First-principles data

Mg10Ag3Ga3 (space group P-62m)
functional: DFT (r2SCAN)
nearest neighbours (Mg–Ga): 2.77 Å
nearest neighbours (Mg–Mg): 2.79 Å
nearest neighbours (Mg–Ag): 2.80 Å

tetragonal Cu₅Zn₂Ge (space group I4/mmm, tetragonal)
functional: DFT (r2SCAN)
unscreened plasma energy of free electrons: 8.02 eV
least unscreened plasma energy over polarisations: 7.92 eV
lowest plasmon: 15.32 eV
plasmonic quality −ε1/ε2 at 633 nm: 1.1
sunlight absorbed by an opaque piece: 24 %
daylight through a 10 nm film: 32 %

rhombohedral Zn₃B₇O₁₃F (space group R3c, rhombohedral)
functional: DFT (r2SCAN)
mean Bader basin volume (Zn): 10.8 Å³
mean Bader basin volume (B): 1.2 Å³
mean Bader basin volume (O): 12.2 Å³
mean Bader basin volume (F): 16.1 Å³

monoclinic Hf₂Pd₃Cu₄ (space group C2/m, monoclinic)
functional: DFT (r2SCAN)
unscreened plasma energy of free electrons: 3.92 eV
least unscreened plasma energy over polarisations: 3.55 eV
lowest plasmon: 13.19 eV
sunlight absorbed by an opaque piece: 47 %
daylight through a 10 nm film: 23 %
width of hyperbolic range: 0.00 eV

orthorhombic La₃ScSe₆ (space group Pnnm, orthorhombic)
functional: r²SCAN+rVV10
electrons per atom (filled shells, La 5d): 1.8
electrons per atom (filled shells, La 4f): 0.2
band centre from the valence band top (filled shells, La 4f): -1.71 eV
electrons per atom (filled shells, Sc 3d): 1.6
electrons per atom (filled shells, Se 4p): 4.7
band centre from the valence band top (filled shells, Se 4p): -2.34 eV

CmO2 (space group Fm-3m)
functional: DFT (r2SCAN)
colour CIELAB (L*): 47
colour CIELAB (a*): -5
colour CIELAB (b*): 14
colour CIELAB (C*): 15

orthorhombic VIr₆Al₅ (space group Immm, orthorhombic)
functional: DFT (r2SCAN)
magnetic moment: 0.00 μB per atom

orthorhombic Cs₂PtSe₂ (space group Immm, orthorhombic)
functional: r²SCAN+rVV10
computed least direct gap: 1.76 eV
computed band gap with spin-orbit coupling: 1.23 eV

RbPO3 (space group P21/c)
functional: DFT (r2SCAN)
elastic constant (C11): 42.5 GPa
elastic constant (C12): 15.8 GPa
elastic constant (C13): 21.0 GPa
elastic constant (C22): 66.1 GPa
elastic constant (C23): 19.9 GPa
elastic constant (C33): 47.1 GPa

monoclinic CuMn₅Br₁₂ (space group C2/m, monoclinic)
functional: hybrid DFT (HSE06)
computed band gap: 1.60 eV

orthorhombic Cu₂AsTeSe₂ (space group Cmc2₁, orthorhombic)
functional: DFT (r2SCAN)
absorption of a small sphere in water (400 to 700 nm): 14 μm²/μm³
absorption of a small sphere in water (700 to 1350 nm): 6.2 μm²/μm³

monoclinic Sr₇Os₄O₁₉ (space group C2/m, monoclinic)
functional: DFT (r2SCAN)
magnetic moment: 0.00 μB per atom